First-principles data

At the r2SCAN+rVV10 with HSE06 band edges level, Te2Se (space group P63mc) shows a p-type Fermi-level pinning energy relative to the valence band maximum of 0.39 eV.
According to r2SCAN with HSE06 band edges, In on Mg's site in YMgInS4 (space group Imma) (remark: further charges may be stable) has a (+1/0) thermodynamic transition level above the valence band edge of 1.70 eV and a (+1/0) thermodynamic transition level below the conduction band edge of 0.02 eV.